[DFT (PBEsol)] BiInSe3, sheet, +3.6% uniaxial strain in its plane, at right angles to a shortest lattice vector, other dimensions held: E_vac − E_VBM = 5.7 eV
[HSE06 hybrid DFT] MnI2, sheet: E_vac − E_VBM = 6.3 eV
[r2SCAN meta-GGA] W2Se3Te, two-dimensional (2D) nanosheet, uniaxial strain of +1.5% in the sheet plane, transverse to the shortest primitive vector (remark: doubtful): E_vac − E_VBM = 5.4 eV
[PBEsol+U] WMoO6, sheet, +1.5% uniaxial strain along a shortest lattice vector, other dimensions held (remark: doubtful): E_vac − E_VBM = 8.2 eV
[DFT (PBEsol)] PbSnO2, two-dimensional (2D) nanosheet: E_vac − E_VBM = 4.4 eV
[r²SCAN+D4] indium(II) sulfide, two-dimensional (2D) nanosheet, uniaxial strain of -0.8% in the sheet plane, transverse to the shortest primitive vector: E_vac − E_VBM = 6.7 eV
[HSE06@PBE] gallium monosulfide, two-dimensional (2D) nanosheet: E_vac − E_VBM = 6.8 eV
[r2SCAN meta-GGA] In2TeSe, two-dimensional (2D) nanosheet (remark: doubtful): E_vac − E_VBM = 5.7 eV
[DFT (PBE)] WMoS4, two-dimensional (2D) nanosheet, uniaxial strain of +6% in the sheet plane, transverse to the shortest primitive vector: E_vac − E_VBM = 5.7 eV
[DFT (PBE)] HfZrS2Se2, two-dimensional (2D) nanosheet, biaxially strained in plane by +1% (remark: doubtful): E_vac − E_VBM = 5.9 eV
[DFT (PBE)] PtPdSe2S2, two-dimensional (2D) nanosheet, uniaxial ε = +1% along the shortest lattice translation (remark: doubtful): E_vac − E_VBM = 5.7 eV
[DFT (PBE)] MoS2, sheet, on the lattice of TaS2: E_vac − E_VBM = 5.6 eV